Computed values

formula & case & theory & S-Si bond length of the newly formed bond in the product [Å] & H-Si bond length of the newly formed bond in the product [Å] \\
\hline
adsorbate-free Si(001)-(2×1) & reaction H2S(g) → SH* + H* (dissociative adsorption) at neighbouring atoms of two dimers in one row (bare Si and bare Si), periodic surface cell, 2.36 nm² & r2SCAN+rVV10 & 2.15 & 1.49 \\